Formula	System	Functional	Remark	WF shift vs. uncoated substrate (flat-band vacuum-level step) [eV]
clean monoclinic ZrO2(-111)	ordered monolayer of the carboxylic acid C19H38O2 (R-COOH → RCOO* + H*, R = octadecyl, H* on a surface anion), 2.25 molecules per square nanometre, with 1 in the computational cell	optB88-vdW on rev-vdW-DF2 geometries	this kind of calculation missed its lab check; such changes were mostly too negative	-1.21
clean (111) facet of Cu2O	ordered monolayer of the phosphonic acid C12H11O3P (R-PO(OH)2 → RPO3H* + H*, R = biphenyl-4-yl, H* on a surface anion), 4.84 molecules per square nanometre, with 3 in the computational cell	BEEF-vdW on rev-vdW-DF2 geometries	this kind of calculation missed its lab check; such changes were mostly too negative; a non-stoichiometric surface may be more stable; not every molecule is bonded to the surface; protons moved, so the layer isn't quite the equation's product; includes a rearrangement of the surface	-1.35